First-principles data

Formula	Symmetry	System	Theory	Average volume per atom [Å3/atom]
InAlN2	P3m1	at 2 GPa	OFR2	12.8